DFT results

Formula; Symmetry; Case; Theory; Minimum C-Al distance [Å]
ruthenium monoaluminide; #221; Cu_Ru-C_i pair, CsCl-type structure, 108-site supercell, separation 2.25 Å, 4 shared host neighbours, C with 2 Al and 3 Ru neighbours; r2SCAN meta-GGA; 1.93